Calculated properties

r²SCAN predicts that orthorhombic TiZn$_{5}$Zr$_{6}$ (Cmmm) has a nearest neighbours (Zr–Zn) of 2.84 Å and a nearest neighbours (Zr–Ti) of 2.93 Å.
r²SCAN+rVV10 predicts that orthorhombic BaS$_{4}$Sb$_{2}$ (Cmcm) has a nearest neighbours (Sb–S) of 2.62 Å and a nearest neighbours (Ba–S) of 3.07 Å.
r²SCAN gives tetragonal strontium dichromate (P4$_{2}$/nmc) a nearest neighbours (Cr–O) of 1.60 Å and a nearest neighbours (Sr–O) of 2.51 Å.
r²SCAN+rVV10 gives tetragonal CaCl$_{4}$InK (I4mm) a nearest neighbours (Ca–Cl) of 2.64 Å, a nearest neighbours (In–Cl) of 2.73 Å and a nearest neighbours (K–Cl) of 3.03 Å.
r²SCAN gives orthorhombic Au$_{2}$La$_{3}$Zn$_{9}$ (Immm) a nearest neighbours (Zn–Zn) of 2.55 Å, a nearest neighbours (Au–Zn) of 2.65 Å and a nearest neighbours (La–Zn) of 3.10 Å.
r²SCAN gives Sc2CuAl3 (P63/mmc) a nearest neighbours (Cu–Al) of 2.59 Å and a nearest neighbours (Sc–Al) of 3.04 Å.
r²SCAN gives Cu6AgIn (P-6m2) a nearest neighbours (Cu–Cu) of 2.53 Å, a nearest neighbours (Cu–Ag) of 2.68 Å and a nearest neighbours (Cu–In) of 2.68 Å.
r²SCAN gives Sr2Pd2Zn (C2/c) a nearest neighbours (Pd–Zn) of 2.61 Å and a nearest neighbours (Sr–Pd) of 3.14 Å.
r²SCAN+U+rVV10 gives triclinic Cl$_{6}$Cu$_{2}$FeK (P$\bar{1}$) a nearest neighbours (Cu–Cl) of 2.23 Å, a nearest neighbours (Fe–Cl) of 2.38 Å and a nearest neighbours (K–Cl) of 3.21 Å.
r²SCAN+rVV10 gives rhombohedral K$_{4}$Np$_{3}$S$_{8}$V (R$\bar{3}$m) a nearest neighbours (V–S) of 2.66 Å, a nearest neighbours (Np–S) of 2.77 Å and a nearest neighbours (K–S) of 3.13 Å.
r²SCAN+U+rVV10 gives rhombohedral Br$_{8}$Mn$_{3}$Na$_{2}$ (R$\bar{3}$m) a nearest neighbours (Mn–Br) of 2.69 Å and a nearest neighbours (Na–Br) of 2.95 Å.
r²SCAN+rVV10 predicts that orthorhombic La$_{2}$Te$_{3}$Y (Immm) has a nearest neighbours (Y–Te) of 3.08 Å and a nearest neighbours (La–Te) of 3.19 Å.
r²SCAN gives monoclinic C$_{3}$Sc$_{2}$Y$_{2}$ (C2/m) a nearest neighbours (Sc–C) of 2.28 Å and a nearest neighbours (Y–C) of 2.51 Å.
r²SCAN gives orthorhombic Sb$_{2}$Sc$_{7}$Te$_{2}$ (Imm2) a nearest neighbours (Sc–Sb) of 2.84 Å and a nearest neighbours (Sc–Te) of 2.85 Å.
r²SCAN predicts that tetragonal CaLa$_{3}$Zn$_{2}$ (P4/mmm) has a nearest neighbours (La–Zn) of 3.19 Å and a nearest neighbours (Ca–Ca) of 3.83 Å.
r²SCAN gives tetragonal InSc$_{6}$Zr (P4/mmm) a nearest neighbours (Sc–In) of 3.22 Å, a nearest neighbours (Sc–Sc) of 3.22 Å and a nearest neighbours (Sc–Zr) of 3.22 Å.
r²SCAN+rVV10 predicts that C9H6O3OsTe (P21/c) has a nearest neighbours (H–C) of 1.08 Å, a nearest neighbours (C–O) of 1.14 Å, a nearest neighbours (C–C) of 1.39 Å, a nearest neighbours (Os–H) of 1.67 Å and a nearest neighbours (C–Te) of 2.14 Å.
r²SCAN+rVV10 gives monoclinic Br$_{2}$I$_{2}$Rb$_{6}$Te (C2/m) a nearest neighbours (Rb–Br) of 3.40 Å, a nearest neighbours (Rb–Te) of 3.44 Å and a nearest neighbours (Rb–I) of 3.65 Å.
r²SCAN+U predicts that triclinic CrNiO$_{8}$P$_{2}$ (P1) has a nearest neighbours (P–O) of 1.48 Å, a nearest neighbours (Cr–O) of 1.84 Å and a nearest neighbours (Ni–O) of 1.92 Å.
r²SCAN gives orthorhombic Fe$_{2}$La$_{3}$Si$_{7}$ (Cmmm) a nearest neighbours (Fe–Si) of 2.28 Å and a nearest neighbours (La–Si) of 2.99 Å.
r²SCAN predicts that La2MgAg3Al4 (P-4m2) has a nearest neighbours (Ag–Al) of 2.55 Å, a nearest neighbours (Mg–Al) of 2.75 Å and a nearest neighbours (La–Al) of 3.37 Å.
r²SCAN+U predicts that monoclinic Cl$_{6}$NaPuRb$_{2}$ (P2$_{1}$/c) has a nearest neighbours (Pu–Cl) of 2.71 Å, a nearest neighbours (Na–Cl) of 2.77 Å and a nearest neighbours (Rb–Cl) of 3.32 Å.
r²SCAN+rVV10 predicts that CaCuBi (P63/mmc) has a nearest neighbours (Cu–Bi) of 2.62 Å and a nearest neighbours (Ca–Cu) of 3.33 Å.
r²SCAN+U predicts that Sr2NiCmO6 (Fm-3m) has a nearest neighbours (Ni–O) of 1.96 Å, a nearest neighbours (Cm–O) of 2.08 Å and a nearest neighbours (Sr–O) of 2.85 Å.
r²SCAN gives orthorhombic AlY$_{2}$Zn$_{5}$ (Cmcm) a nearest neighbours (Zn–Al) of 2.49 Å, a nearest neighbours (Zn–Zn) of 2.50 Å and a nearest neighbours (Y–Zn) of 3.05 Å.
r²SCAN predicts that monoclinic SmCH (C2/m) has a nearest neighbours (C–C) of 1.30 Å and a nearest neighbours (Sm–H) of 2.29 Å.
r²SCAN+rVV10 predicts that LaAuBi (P63/mmc) has a nearest neighbours (Au–Au) of 2.88 Å, a nearest neighbours (Au–Bi) of 2.92 Å, a nearest neighbours (La–Au) of 3.10 Å and a nearest neighbours (La–Bi) of 3.33 Å.
r²SCAN gives rhombohedral AlLaPd$_{4}$Zn$_{2}$ (R$\bar{3}$m) a nearest neighbours (Pd–Al) of 2.50 Å, a nearest neighbours (Pd–Zn) of 2.56 Å and a nearest neighbours (La–Pd) of 3.10 Å.
r²SCAN gives tetragonal Lu$_{2}$Ni$_{3}$P$_{4}$ (P$\bar{4}$m2) a nearest neighbours (Ni–P) of 2.21 Å and a nearest neighbours (Lu–P) of 2.87 Å.
r²SCAN gives rhombohedral Ba$_{2}$PdPt$_{3}$ (R$\bar{3}$m) a nearest neighbours (Pt–Pt) of 2.81 Å, a nearest neighbours (Pd–Pt) of 2.85 Å and a nearest neighbours (Ba–Pd) of 3.30 Å.
r²SCAN predicts that tetragonal MnNbTa$_{4}$ (P4/mmm) has a nearest neighbours (Ta–Mn) of 2.69 Å and a nearest neighbours (Ta–Nb) of 2.82 Å.
r²SCAN+U predicts that cubic F$_{6}$InMo (Fm$\bar{3}$m) has a nearest neighbours (Mo–F) of 2.06 Å and a nearest neighbours (In–F) of 2.07 Å.